First-principles data

DFT (r2SCAN) predicts that Ra₂KIO₆ (C2/m, No. 12) has a density of 7.09 g/cm³, an energy above competing phases of -64 meV/atom and a cohesive energy of 4.11 eV/atom.

r2SCAN+rVV10 gives Sc₂CF₂ (Cmce, No. 64) a magnetic moment of 0.00 μB per atom.